Task: estimate the PET-MAD-S 1.6 (machine-learned potential) result for HgCaF$_4$ (space group No. 123).
Answer: mean lattice thermal conductivity at 300 K 2.911 W/(m K), lattice thermal conductivity across the c axis at 300 K 3.052 W/(m K), lattice thermal conductivity along the c axis at 300 K 2.630 W/(m K) and mean lattice thermal conductivity at 300 K with a single isotope of each element 2.915 W/(m K)

Task: estimate the r²SCAN result for Sr2CuZn (space group R3m).
Answer: resistivity times mean free path, ρλ (in the basal plane) 15.13 10⁻¹⁶ Ω m² and resistivity times mean free path, ρλ (along c) 18.15 10⁻¹⁶ Ω m²

Q: What does LDA give for In$_2$SeI$_4$ (space group No. 139)?
A: The lowest optical phonon at the zone centre (negative if imaginary) is 29.47 cm⁻¹.

Task: estimate the r²SCAN result for Cr$_5$Re (space group No. 10) (remark: doubtful).
Answer: net moment 0.1 μB per atom